First-principles data

- Nb2O5 [Pmmn], -2% uniaxial strain along [001]: AM05 computed E_g^dir 2.626 eV [expt.: unstrained Nb2O5 (orthorhombic, Pbam): band gap 3.5 eV]
- In2GeSiO7 [Cm], -1.5% biaxial strain in the (100) plane: HSE06@PBE computed E_g^dir 4.057 eV
- ordered Sn0.1Si0.4Ge0.5 [Imm2], -1% biaxial strain in the (001) plane: DFT (LDA) computed E_g^dir 0.287 eV
- α-WO3 [P4/nmm], +2.25% uniaxial strain along [001], other dimensions held: HSE06@PBE computed E_g^dir 2.204 eV [expt.: unstrained WO3 (P21/c): smallest direct gap 3.5 eV (direct optical gap, photoelectrochemical)]
- Zr2GeSiO8 [I-4]: DFT (PBEsol) computed E_g^dir 4.222 eV
- ordered Si0.375Ge0.625 [P-43m], -1% biaxial strain in the (001) plane: PBE0@PBE computed E_g^dir 1.594 eV
- Sc3AlN4 [P21/m]: DFT (r2SCAN) computed E_g^dir 0.659 eV
- Cd2SeTe [P3m1]: HSE06+D4+SOC computed E_g^dir 0.770 eV
- ZnO, -0.75% biaxial strain in the (0001) plane: HSE06@PBE computed E_g^dir 2.577 eV [expt.: unstrained ZnO (P63mc): band gap 3.2 eV (bulk)]
- ZrSi3O8 [R3m]: DFT (PBE) computed E_g^dir 4.516 eV
- ferroelectric LiTaO3, +0.75% biaxial strain in the (0001) plane: r2SCAN0 computed E_g^dir 6.359 eV [expt.: unstrained LiTaO3 (R3c): smallest direct gap 4.9 eV (298 K)]
- SrPbPI [Pmm2]: BLYP (remark: doubtful: the gap is so narrow that the bands may be crossed or inverted) computed E_g^dir 1.076 eV